Simulation summary

RuPt2Ni2Al5 in P4mm, neutral Pt vacancy (next to 8 Al, 1 Ni, 4 Pt and 1 Ru), 40-atom cell by r²SCAN -> mean radial shift ⟨Δr⟩ of the defect's first neighbours (negative if inward) -0.034 Å, greatest distance moved by any host atom 0.079 Å
AuSn3 in C2, No. 5, neutral Sn_{Au} center, 32-atom cell by GGA-PBEsol -> average DOS within approximately ±0.4 eV of the Fermi level 0.456 states/eV per atom
Sr2ZnPAs in Cmc2_1, No. 36 by GGA-PBEsol -> formation energy -0.97 eV atom⁻¹
WIr3 in Pmmn, No. 59, (001) face, 9.6 Å film by GGA-PBEsol -> vacuum work function 5.37 eV